{"compound": "CoTeBr", "space_group": "R3m", "method": "r2SCAN+rVV10", "elastic constant C44 [GPa]": 7.99, "Poisson's ratio (Hill average)": 0.262}
{"compound": "Na4H8InBO8Cl2", "space_group": "P-4m2", "method": "SevenNet-l3i5 (machine-learned potential)", "formation energy [eV per atom]": -1.46}
{"compound": "Sc4Pd2AuGa", "space_group": "R-3m", "method": "DFT (PBEsol)", "bulk modulus [GPa]": 112}
{"compound": "actinium oxychloride (100) surface", "space_group": "P4/nmm", "system": "10.5 Å thick film", "method": "DFT (r2SCAN)", "ionization energy [eV]": 5.27}
{"compound": "ZnGa2GeO6", "space_group": "P-3m1", "system": "Se_O defect (next to 3 Ga), sublattice concentration 1/24", "method": "DFT (r2SCAN)", "lattice constant a [Å]": 3.037, "mean distance from the doped site to its 3 nearest neighbours [Å]": 2.367, "change in volume per atom [%]": 11.32}
{"compound": "PtTa2S2Se4", "space_group": "C2/m", "system": "sheet, 2 layers", "method": "r2SCAN-L", "calculated band gap [eV]": 0.00}
{"compound": "BeGePAs", "space_group": "I212121", "system": "neutral Be_As defect, 64-atom supercell, referenced to the pure elements", "method": "SOGGA", "remark": "doubtful: it includes the strain energy of another functional's geometry", "formation energy [eV]": 2.98}
{"compound": "Ir2SbAsTe2", "space_group": "P21", "method": "DFT (r2SCAN)", "remark": "doubtful: two programs disagree under PBEsol", "formation energy [eV per atom]": -0.49}
{"compound": "AgCuGa2Se4", "space_group": "Amm2", "method": "hybrid DFT (HSE06)", "electron effective mass [electron masses]": 0.11}
{"compound": "PtAu5", "space_group": "Cmmm", "system": "(010) surface, 6.0 Å film", "method": "HSE03", "density of states within about 0.2 eV of the Fermi level [states/eV per atom]": 0.234}
{"compound": "Ti4CoGe3 (101) surface", "space_group": "I4/mcm", "system": "6.6 Å thick film", "method": "DFT (PBEsol)", "work function [eV]": 4.04}
{"compound": "VMn3Te8", "system": "freestanding sheet", "method": "DFT (PBEsol)", "remark": "doubtful: the moment doesn't fit the electron count, so bands are partly filled on this k-mesh", "largest spin moment on one atom [μB]": 2.780}
{"compound": "CuZnAs (110) surface", "space_group": "F-43m", "system": "8.1 Å thick film", "method": "DFT (LDA)", "work function [eV]": 4.76}
{"compound": "RhPtNiAl3 (110) surface", "space_group": "P4mm", "system": "4.1 Å thick film", "method": "DFT (r2SCAN)", "work function [eV]": 5.00}
{"compound": "Y3PtZn2 (10-10) surface", "space_group": "P-3m1", "system": "8.5 Å thick film", "method": "DFT (r2SCAN)", "work function [eV]": 3.48}
{"compound": "strontium orthostannate", "space_group": "P42/ncm", "system": "Au_Sn defect, sublattice concentration 1/4", "method": "hybrid DFT (HSE06)", "lattice constant a [Å]": 5.816, "lattice constant c [Å]": 12.31, "mean distance from the doped site to its 6 nearest neighbours [Å]": 2.078, "change in volume per atom [%]": 0.323}